formula; space group; case; method; remark; result; experiment
gamma-indium monoselenide; #160; -; optB88-vdW; without LO-TO splitting; top optical phonon 215 cm⁻¹; highest zone-centre phonon 225 cm⁻¹ (γ (3R), single crystal, A1 nonpolar mode, Raman scattering)
orthorhombic GeSi2; #74; external pressure of 1.5 GPa; DFT-LDA; -; hole mass (harmonic mean over directions) 0.184 m_e; -
rhombohedral SrAl2ZrO6; #155; -; r2SCAN meta-GGA; -; volume 10.2 Å³ per atom; -
InGa3Al2N6; Cm; +1.5% biaxial strain in the (001) plane, other dimensions held; DFT (PBE); -; "mean distance to the nearest neighbour 1.957 Å; shortest distance from In to its first shell of neighbours 2.128 Å; longest distance from In to its first shell of neighbours 2.193 Å"; -
orthorhombic GeIn2S2Te2; #44; -; DFT (PBE); -; density of states within about 0.2 eV of the Fermi level 0.278 states/eV per atom; -
InGaO3; R3c; -; DFT (PBEsol); -; "lattice constant a 5.261 Å; lattice constant c 13.80 Å; density 7.003 g/cm³; mean distance to the nearest neighbour 1.978 Å"; -
P (phosphorus); -; 2D sheet, uniaxial strain εxx = +1.6%, x ∥ shortest lattice vector; DFT (PBEsol); -; ionization potential 4.88 eV; -
tetragonal PbGe3; #115; -; DFT (PBEsol); -; lowest optical phonon at the zone centre (negative if imaginary) 40.47 cm⁻¹; -